We ran r²SCAN on La2Ru3Ga9(110) surface (Cmcm) and found that its work function Φ is 4.27 eV.